Within HSE06 on r²SCAN geometries, an O atom (bonded to 1 In and 2 Ga; 3.90 Å from the defect) at an O vacancy holding one H (charge -1; as H on metal; the missing O was bonded to 1 In and 3 Zn; nearest metals In at 1.6 Å, In at 1.8 Å, Zn at 2.0 Å, Zn at 3.6 Å and In at 3.9 Å) in a-InGaZnO₄ (cooling rate 270 K/ps) (remark: such values missed their lab check; a learned potential made the glass; metals trap two of the electrons, and in HSE06 such forms are almost never as stable as charge +1; includes a lasting rearrangement of the glass) is found to have an electric quadrupole coupling constant C_Q of the O-17 nucleus of 5.45 MHz. Within ωB97M-V//ωB97X-D3(BJ), the gas-phase dissociation Si(nPr)⁺ → Si + nPr⁺ (rearranged) (remark: not checked against measurements) is found to have a reaction energy for dissociation at 0 K of 3.51 eV.